Compound  Case  Theory  Remark  Integrated s spin density within the atom's PAW sphere [electrons]  p component of the local spin magnetization in the PAW sphere [electrons]
amorphous InGaZnO4  O atom (neighbours Ga at 1.79 Å (which has 3 O), Zn at 1.93 Å (5 O), Zn at 2.06 Å (6 O); 2.81 Å from the defect) at an O vacancy (charge +1; the missing O was bonded to 1 In, 1 Ga and 2 Zn; nearest metals Ga at 1.9 Å, Zn at 2.2 Å, Zn at 2.3 Å, In at 2.4 Å and Zn at 3.3 Å)  DFT-r2SCAN  a learned potential made the glass; it may ionize in a larger cell; this form is never the stable one in HSE06  0.004  0.043